Al5GaP3As3 (space group P3m1, no. 156) / GFN1-xTB (tight binding) (remark: without LO-TO splitting) / highest-frequency Γ mode without LO–TO splitting 431 cm^-1
TiSiO4 (titanium orthosilicate) (space group F-43m, no. 216), +3.6% shear strain between [110] and [001] / r2SCAN / theoretical band gap 4.41 eV